Simulation summary

Q: What does vdW-DF3-opt1 give for Zr3S5Te in P3m1, trigonal?
A: The mean atomic volume is 23.2 Å^3/atom.

Q: What does DFT (r2SCAN) give for NaCuAl2Se4 in I-4, tetragonal?
A: The effective mass of electrons is 0.19 m0.

Task: estimate the SOGGA result for eta-Ti3N2.
Answer: mean atomic volume 10.9 Å^3/atom

Task: estimate the DFT (r2SCAN) result for BaLu2S4 in Fd-3m.
Answer: heat of formation -2.31 eV/atom